First-principles data

crystal  theory  superconducting temperature by isotropic Eliashberg theory in r2SCAN, with any correction for spin-orbit coupling [K]
body-centered tetragonal indium  isotropic Eliashberg theory in r2SCAN  4.2